{"formula": "Cs2PbSnI6", "sg": "Pmc21, #26", "xc": "PET-OMAD-S+D3(BJ) (machine-learned potential)", "heat of formation [eV per atom]": -1.32}
{"formula": "Nb2TiWO8", "sg": "Cm, #8", "xc": "PBEsol", "heat of formation [eV per atom]": -2.49}
{"formula": "Mg2Zn3STe4", "sg": "Cm, #8", "xc": "PET-MAD-S 1.6 (machine-learned potential)", "heat of formation [eV per atom]": -0.86}
{"formula": "Nb2TiO6", "sg": "P-3m1, #164", "xc": "LDA", "remark": "doubtful: it includes the strain energy of another functional's geometry", "heat of formation [eV per atom]": -2.95}
{"formula": "TiCr3N2", "sg": "Imm2, #44", "xc": "r2SCAN", "heat of formation [eV per atom]": -0.49}
{"formula": "BiFeO3", "sg": "P4mm, #99", "xc": "PBEsol", "remark": "doubtful: it includes the strain energy of another functional's geometry", "heat of formation [eV per atom]": -1.24}
{"formula": "CSn3O8", "sg": "R3m, #160", "xc": "PBEsol", "heat of formation [eV per atom]": -0.98}
{"formula": "AlB4As5", "sg": "R3m, #160", "xc": "PET-OMat-S (machine-learned potential)", "remark": "doubtful: it includes the strain energy of another functional's geometry", "heat of formation [eV per atom]": 0.04}
{"formula": "Heusler TiRu2Al", "sg": "Fm-3m", "xc": "BLYP", "heat of formation [eV per atom]": -0.77}
{"formula": "CrCdSTe", "sg": "P3m1", "xc": "SevenNet-l3i5 (machine-learned potential)", "remark": "doubtful: it relaxed to a cell whose proportions differ from the given one's by over 8%", "heat of formation [eV per atom]": -0.29}
{"formula": "ordered AlP0.8As0.2", "sg": "I-4m2, #119", "xc": "PBE+D3", "remark": "doubtful: it includes the strain energy of another functional's geometry", "heat of formation [eV per atom]": -0.60}
{"formula": "InGaAlN3", "sg": "P3m1, #156", "xc": "PBEsol", "heat of formation [eV per atom]": -0.63}
{"formula": "GeSb2Te4", "sg": "I-4m2", "lab value": "GeSb2Te4 (phase not stated): formation enthalpy -92 kJ/mol, or -0.136 eV/atom", "xc": "WC", "remark": "doubtful: it includes the strain energy of another functional's geometry", "heat of formation [eV per atom]": 0.02}
{"formula": "BeZnSe2", "sg": "P3m1, #156", "xc": "PBEsol", "heat of formation [eV per atom]": -0.69}
{"formula": "Sn2SeO3", "sg": "R-3m, #166", "xc": "WC", "heat of formation [eV per atom]": -1.24}
{"formula": "HfZrTi2Si4", "sg": "Pm, #6", "xc": "PBEsol", "heat of formation [eV per atom]": -0.89}
{"formula": "3C-SiC", "lab value": "formation enthalpy -65 kJ/mol (β, cubic, 298 K)", "xc": "RPBE", "heat of formation [eV per atom]": -0.27}
{"formula": "WZrS3Se", "sg": "P3m1, #156", "xc": "r2SCAN", "remark": "doubtful: it includes the strain energy of another functional's geometry", "heat of formation [eV per atom]": -1.05}
{"formula": "L11 NiCu", "sg": "R-3m, #166", "xc": "r2SCAN", "remark": "doubtful: it includes the strain energy of another functional's geometry", "heat of formation [eV per atom]": 0.05}
{"formula": "PbBi6S10", "sg": "R-3m, #166", "xc": "PET-OMat-S+D3(BJ) (machine-learned potential)", "heat of formation [eV per atom]": -0.49}
{"formula": "Cu6SnGe", "sg": "Pmm2", "xc": "PET-OMAD-S (machine-learned potential)", "heat of formation [eV per atom]": -0.02}
{"formula": "Hg2AsI", "sg": "P3m1, #156", "xc": "LDA", "remark": "doubtful: it includes the strain energy of another functional's geometry", "heat of formation [eV per atom]": -0.09}
{"formula": "TiCrS4", "sg": "P-6m2, #187", "xc": "optB86b-vdW", "remark": "doubtful: it includes the strain energy of another functional's geometry", "heat of formation [eV per atom]": -1.03}
{"formula": "BaSnO2", "sg": "Pma2", "xc": "r2SCAN", "remark": "doubtful: it includes the strain energy of another functional's geometry", "heat of formation [eV per atom]": -2.12}
{"formula": "CrMnP2", "sg": "P-3m1, #164", "xc": "PBE", "heat of formation [eV per atom]": -0.51}
{"formula": "CaB12Si", "sg": "P4/mmm", "xc": "PBEsol", "heat of formation [eV per atom]": 0.05}
{"formula": "SnGeC3", "sg": "R3m, #160", "xc": "r2SCAN", "heat of formation [eV per atom]": 1.01}
{"formula": "TiYSc2O6", "sg": "R32", "xc": "MACE-MPA-0 (machine-learned potential)", "heat of formation [eV per atom]": -3.33}
{"formula": "YNbO4", "sg": "P-4m2", "xc": "PBEsol", "remark": "doubtful: it includes the strain energy of another functional's geometry", "heat of formation [eV per atom]": -3.05}
{"formula": "BaTiTe3", "sg": "P63/mmc", "xc": "WC", "heat of formation [eV per atom]": -1.15}
{"formula": "W2TiRuO8", "sg": "Pm, #6", "xc": "PBE", "heat of formation [eV per atom]": -1.95}
{"formula": "AgHV2O6", "sg": "R3, #146", "xc": "PW91", "remark": "doubtful: it includes the strain energy of another functional's geometry", "heat of formation [eV per atom]": -1.62}